| compound | space group | system | theory | remark | work function [eV] |
|---|---|---|---|---|---|
| UMn4P2 | P42/mnm | (001) surface, 8.9 Å film | r²SCAN | doubtful | 4.00 |
| FeLa2RuSi4 | Amm2 | (010) slab, 8.4 Å thick | HSE | doubtful | 3.62 |
| Ba2PdSr3 | Immm | (100) slab, 8.8 Å thick | HSEsol | - | 2.53 |
| CoNb2Ni3 | P63/mmc | (10-10) slab, 4.1 Å thick | GGA-PBEsol | - | 4.36 |
| ZrNb3C3 | R3m | (11-20) surface, 6.3 Å film | HISS | - | 3.35 |
| ScIrSn | P-62m | (10-10) surface, 6.5 Å film | BEEF-vdW | - | 4.08 |
| Ag5Al3 | R3m | (11-20) slab, 4.4 Å thick | GGA-PBEsol | doubtful: this method may have relaxed the cell to another structure than the given one | 4.37 |
| Ba2LaO3 | Immm | (001) slab, 11.5 Å thick | r²SCAN | - | 2.66 |
| Cu5Mg | R32 | (10-10) slab, 7.8 Å thick | GGA-PBEsol | - | 4.13 |
| Ti4InSbN2 | P-6m2 | (11-20) surface, 7.9 Å film | GGA-PBEsol | - | 3.74 |
| CoGeMn | P63/mmc | (11-20) slab, 8.0 Å thick | GGA-PBEsol | - | 4.76 |
| Ba2CoN2 | I4/mmm | (001) slab, 12.7 Å thick | LDA | - | 1.64 |
| AlLaZn3 | I4mm | (100) slab, 6.5 Å thick | GGA-PBEsol | - | 3.65 |
| HfS6TiZr | - | Cl atom occupying a S lattice site (next to 2 Hf and 1 Zr) in a sheet, doped with 3.33% chlorine | GGA-PBEsol | - | 5.49 |
| AsPt3Y | I4mm | (100) slab, 10.0 Å thick | LDA | - | 4.28 |
| AgPd8 | - | (100) thin film, t_film ≈ 8 Å, surface ∥ parent {110}_cubic | MVS | - | 4.50 |
| Ru5W | - | (10-10) thin film, approximately 8 Å in thickness, {11-20}-oriented in the parent hexagonal frame, iridium in place of the outermost ruthenium | LDA | - | 4.76 |
| Pd4RhZn5 | P4/mmm | (101) slab, 11.9 Å thick | HSE | - | 4.17 |
| Ge2NpPd2 | I4/mmm | (100) slab, 4.1 Å thick | r²SCAN | - | 4.26 |
| AgAl4Cu2 | R-3m | (0001) slab, 15.3 Å thick | HSE | - | 4.00 |
| hafnium lead carbide | P63/mmc | (11-20) slab, 8.3 Å thick | HSE12s | - | 3.74 |
| InPt2Sc | - | (110) thin film, approximately 7 Å thick | HSE | - | 4.32 |
| NbV2C2 | R-3m | (11-20) surface, 6.0 Å film | LDA | - | 3.59 |
| Al5Co4Mn | P4/mmm | (110) slab, 6.0 Å thick | HISS | doubtful | 4.59 |